{"formula": "monoclinic HoDyRb2Te4", "sg": "#10", "xc": "hybrid DFT (HSE06)", "remark": "4f levels left out", "calculated bandgap [eV]": 1.94}
{"formula": "monoclinic Zr2NpCe3N6", "sg": "#12", "xc": "hybrid DFT (HSE06)", "calculated bandgap [eV]": 0.00}